Simulation summary

## rock-salt PbSe in Fm-3m, (110) surface, 10.9 Å film
DFT-PBE results
mean distance to the nearest neighbour: 2.988 Å
distance between the film's outermost nuclei: 8.661 Å
shortest distance between two atoms: 2.939 Å

## rock-salt ScSb(001) slab, 11.8 Å thick layer
DFT-PBE results
mean distance to the nearest neighbour: 2.900 Å
distance between the film's outermost nuclei: 9.124 Å
shortest distance between two atoms: 2.851 Å